First-principles data

A neutral Nb-on-Ti antisite (Nb_Ti) in TiNbVSn [F4̄3m] (32-atom simulation cell) was studied in r2SCAN (remark: doubtful), where its average outward breathing displacement of the defect's nearest neighbours equals 0.015 Å and its largest displacement magnitude among host-lattice atoms equals 0.023 Å.

Within r2SCAN, a neutral missing Sb atom (VSb) (5-fold site) in Sr₂IrRh₄Sb₃ [P4̄m2] (30-atom host supercell, chemical potentials taken from the elemental phases) is found to have a formation energy of 3.75 eV.